{"formula": "BaGa3Si", "sg": "I4mm", "case": "neutral Ga vacancy (5-fold site), 45-atom cell", "xc": "HSE12s", "density of electronic states g(E) within roughly 0.4 eV on either side of the Fermi level [states/eV per atom]": 0.241}
{"formula": "Zr3Ta2AlC2", "sg": "No. 156", "case": "neutral zirconium vacancy (site 3 of 3), 32 atoms/cell", "xc": "r2SCAN+rVV10+SOC", "density of electronic states g(E) within roughly 0.4 eV on either side of the Fermi level [states/eV per atom]": 0.564}
{"formula": "Ca2Ag4Zn3Al", "sg": "No. 115", "xc": "r2SCAN meta-GGA", "remark": "doubtful", "density of electronic states g(E) within roughly 0.4 eV on either side of the Fermi level [states/eV per atom]": 0.396}
{"formula": "rock-salt InAs", "sg": "Fm-3m", "case": "Au substituting for In, 1 in 27", "xc": "HISS", "remark": "doubtful", "density of electronic states g(E) within roughly 0.4 eV on either side of the Fermi level [states/eV per atom]": 0.369}
{"formula": "LaNi4B", "sg": "P6/mmm", "case": "Ga substituting for B, 1 in 6", "xc": "r2SCAN+SOC", "density of electronic states g(E) within roughly 0.4 eV on either side of the Fermi level [states/eV per atom]": 0.585}
{"formula": "Zr2Ti3RuN6", "sg": "No. 12", "case": "carbon atom occupying a nitrogen lattice site (site 1 of 2), with 16.7% carbon", "xc": "DFT-LDA", "density of electronic states g(E) within roughly 0.4 eV on either side of the Fermi level [states/eV per atom]": 0.567}
{"formula": "MnCo2Zn", "sg": "No. 225", "xc": "r2SCAN meta-GGA", "density of electronic states g(E) within roughly 0.4 eV on either side of the Fermi level [states/eV per atom]": 0.944, "spin polarization around the Fermi energy [%]": -46.69, "maximum site-projected spin moment [Bohr magnetons]": 3.180}
{"formula": "nickel monosilicide", "sg": "No. 59", "case": "gold atom occupying a silicon lattice site, 1/16 substitution", "xc": "DFT (PBEsol)", "density of electronic states g(E) within roughly 0.4 eV on either side of the Fermi level [states/eV per atom]": 0.231}
{"formula": "LaScHfPt2", "sg": "No. 22", "xc": "HSE06 hybrid DFT", "density of electronic states g(E) within roughly 0.4 eV on either side of the Fermi level [states/eV per atom]": 0.728, "Hill shear modulus [GPa]": 27.94, "Hill Young's modulus EH [GPa]": 77.42, "νH": 0.386, "polycrystalline longitudinal sound velocity [km/s]": 3.711, "polycrystalline shear wave velocity [km/s]": 1.601}
{"formula": "NiAg2Ir4", "sg": "No. 8", "xc": "HSE06 hybrid DFT", "density of electronic states g(E) within roughly 0.4 eV on either side of the Fermi level [states/eV per atom]": 0.746}
{"formula": "Cu3Si2", "sg": "No. 166", "xc": "rev-vdW-DF2", "density of electronic states g(E) within roughly 0.4 eV on either side of the Fermi level [states/eV per atom]": 0.285}
{"formula": "Ti2In5", "sg": "No. 127", "case": "palladium atom occupying an indium lattice site (site 2 of 2), 1/20 substitution", "xc": "DFT (PBEsol)", "density of electronic states g(E) within roughly 0.4 eV on either side of the Fermi level [states/eV per atom]": 0.726}